| crystal | case | functional | remark | activation energy of the defect's diffusivity (charge +1, 100 to 400 °C) [eV] | log10 of the diffusivity's Arrhenius prefactor in cm²/s (charge +1, 100 to 400 °C) |
|---|---|---|---|---|---|
| H at an interstitial site in amorphous In-W-Zn oxide (In:W:Zn = 3:1:2 at. ratio) | 155-atom sample no. 2 | DD-PBE0 + transition-state theory with r2SCAN prefactors | a learned potential made the glass; the activation energy is too high, to judge by measurements on In-Ga-Zn oxides | 1.00 | -1.9 |